Computed values

At the MACE-MPA-0 (machine-learned potential) level, a substitutional W impurity at the Zr site in YZrCo2 (P4/mmm) (1 in 8) shows a substitutional energy of 1.45 eV.